[PBEsol+U+V (U and V by linear response)] SrNiTeO6 [P312, No. 149], element: Ni: highest PBEsol+U+V on-site magnetic moment = 0.00 μ_B
[PBEsol+U+V (U and V by linear response)] Th2S3-type Ti2O3, element: Ti: highest PBEsol+U+V on-site magnetic moment = 0.00 μ_B
[PBEsol+U+V (U and V by linear response)] Cu2NiSiO5 [C2/m], element: Cu: highest PBEsol+U+V on-site magnetic moment = 1.71 μ_B
[PBEsol+U+V (U and V by linear response)] Ni2Co(PO4)2 [P21, No. 4], element: Ni: highest PBEsol+U+V on-site magnetic moment = 2.61 μ_B